DFT results

Ge5Si11 (P1) | DFT (r2SCAN) | volume: 20.9 Å³ per atom